compound & space group & method & result & observed \\
\hline
BaTiO3 & Amm2 & GW (G₀W₀@r2SCAN) & calculated E$_{g}$^dir 4.48 eV; QP renormalization factor Z$_{VBM}$ 0.74; QP weight at the CBM 0.75; calculated E$_{g}$ (with SOC) 4.02 eV; calculated SOC-corrected minimum direct gap 4.46 eV & BaTiO3 (P4mm): smallest direct gap = 3.05 eV (298 K, optical absorption); BaTiO3 (phase not stated): band gap = 3.41 eV (polycrystal, thermal gap extrapolated to 0 K from high-temperature redox enthalpies, high-temperature equilibrium conductivity) \\
Rb$_{8}$I$_{3}$BrCl$_{4}$ & R$\bar{3}$m & HSE06 & calculated E$_{g}$ 4.98 eV & - \\
Sr2Au3InAl4 & P-4m2 & r²SCAN & Au 5d electron count per atom (filled states) 9.6; barycentre of the filled part of the Au 5d band referenced to the Fermi energy -5.31 eV; In 5s electron count per atom (filled states) 1.1; barycentre of the filled part of the In 5s band referenced to the Fermi energy -6.16 eV; In 5p electron count per atom (filled states) 2.5; barycentre of the filled part of the In 5p band referenced to the Fermi energy -3.21 eV & - \\
BaO & P63/mmc & r²SCAN & hole effective mass m$_{h}$* in the (001) plane 4.0 m0; hole effective mass along the c axis 4.4 m0 & - \\
PdIBr & P2$_{1}$/c & r2SCAN+rVV10 & Pd–Br nearest-neighbor distance 2.49 Å; Pd–I nearest-neighbor distance 2.60 Å & - \\
Ta$_{4}$Pt$_{2}$C & Fd$\bar{3}$m & r²SCAN & average net Bader charge per Ta atom 1.34 e; average net Bader charge per Pt atom -1.65 e; average net Bader charge per C atom -2.08 e & - \\
CoNiPt$_{2}$ & P4/mmm & r²SCAN & calculated E$_{g}$ 0.00 eV & - \\
Li3RhO4 & C2/m & r²SCAN & EFG tensor eigenvalue V$_{zz}$ for Rh 1.77 ×10²¹ V/m²; (V$_{xx}$ − V$_{yy}$)/V$_{zz}$ at the Rh site 0.67 & - \\
MgNi$_{3}$Si$_{2}$ & P6$_{3}$/mmc & r²SCAN & unscreened free-electron (Drude) plasma energy 5.62 eV; smallest eigenvalue of the unscreened plasma frequency tensor 4.43 eV; lowest plasmon frequency 18.90 eV; −ε′/ε″ (633 nm) 0.36; absorptance averaged over the solar spectrum in the opaque limit 39 %; VLT (10 nm film) 33 % & - \\
Ag$_{4}$ZnAl$_{7}$ & P$\bar{3}$m1 & r²SCAN & average net Bader charge per Ag atom -0.84 e; average net Bader charge per Zn atom -0.66 e; average net Bader charge per Al atom 0.57 e & - \\
Y$_{2}$Sc$_{2}$CBi$_{2}$ & I4/mmm & r²SCAN & CIELAB lightness 66; CIELAB a* 1; yellowness (b*) -7; metric chroma C*$_{ab}$ 7 & - \\
BaAg$_{4}$In$_{2}$Al & R$\bar{3}$m & r²SCAN & elastic constant C$_{11}$ 97.6 GPa; elastic constant C$_{12}$ 59.1 GPa; elastic constant C$_{13}$ 25.7 GPa; elastic constant C$_{33}$ 82.2 GPa; elastic constant C$_{44}$ 10.3 GPa; elastic constant C$_{14}$ -8.1 GPa & - \\
La$_{2}$Cu$_{2}$In & Cmmm & r²SCAN & magnitude of the Cu quadrupole coupling constant 35.9 MHz; max. NQR freq. (Cu) 18.3 MHz; EFG tensor eigenvalue V$_{zz}$ for In 10.7 ×10²¹ V/m²; (V$_{xx}$ − V$_{yy}$)/V$_{zz}$ at the In site 0.32; magnitude of the In quadrupole coupling constant 200 MHz; max. NQR freq. (In) 33.1 MHz & - \\
V$_{4}$AuSnC$_{2}$ & P$\bar{6}$m2 & r²SCAN & Fermi-level density of states g(E$_{F}$) in the presence of SOC 0.57 per eV per atom & - \\
RhSnSb & P2$_{1}$/c & r²SCAN & plasma frequency 3.05 eV; root mean square (RMS) electron velocity on the Fermi surface 3.95 ×10⁵ m/s; ρλ 24.0 ×10⁻¹⁶ Ω m²; smallest intraband plasma frequency 2.68 eV; ħω_p (max) 3.53 eV; ρλ product along the best axis 20.3 ×10⁻¹⁶ Ω m² & - \\
SrLaFe$_{2}$O$_{6}$ & R32 & r2SCAN+U & imaginary dielectric function ε$_{2}$ (interband only) at 3 eV 3.7; imaginary dielectric function ε$_{2}$ (interband only) at 5 eV 1.4 & - \\
Cs$_{2}$ScInBr$_{6}$ & R$\bar{3}$ & r2SCAN+rVV10 & elastic constant C$_{15}$ 1.9 GPa & - \\
Sr$_{2}$Ag$_{3}$Au & Fmmm & r²SCAN & ε$_{1}$ at 633 nm -6.6; dielectric loss factor ε″ at 633 nm wavelength 12 & - \\
NiAlGe & P4/nmm & r²SCAN & EFG tensor eigenvalue V$_{zz}$ for Ni 0.50 ×10²¹ V/m²; (V$_{xx}$ − V$_{yy}$)/V$_{zz}$ at the Ni site 0.00; magnitude of the Ni quadrupole coupling constant 1.98 MHz; max. NQR freq. (Ni) 0.988 MHz; EFG tensor eigenvalue V$_{zz}$ for Al -1.42 ×10²¹ V/m²; (V$_{xx}$ − V$_{yy}$)/V$_{zz}$ at the Al site 0.00 & - \\
MgZrPd2Ag2In2 & P-4m2 & r²SCAN & EFG tensor eigenvalue V$_{zz}$ for Mg 0.12 ×10²¹ V/m²; (V$_{xx}$ − V$_{yy}$)/V$_{zz}$ at the Mg site 0.00; magnitude of the Mg quadrupole coupling constant 0.587 MHz; max. NQR freq. (Mg) 0.176 MHz; EFG tensor eigenvalue V$_{zz}$ for Zr -2.17 ×10²¹ V/m²; (V$_{xx}$ − V$_{yy}$)/V$_{zz}$ at the Zr site 0.00 & - \\
CrCoAs & P$\bar{6}$2m & r²SCAN & calculated E$_{g}$ 0.00 eV & - \\
BaCu9Sn4 & I4/mcm & r²SCAN & calculated E$_{g}$ (with SOC) 0.00 eV & - \\
CaEu2UN4 & I4/mmm & r²SCAN & formation energy -1.47 eV/atom & - \\
Ba$_{2}$TmRuO$_{6}$ & Fm$\bar{3}$m & r²SCAN & Ba 5p electron count per atom (filled states) 5.9; mean energy of the filled barium 5p states measured from the valence band edge -11.25 eV; Tm 5d electron count per atom (filled states) 1.4; mean energy of the filled thulium 5d states measured from the valence band edge -3.28 eV; Ru 4d electron count per atom (filled states) 5.5; mean energy of the filled ruthenium 4d states measured from the valence band edge -4.22 eV & - \\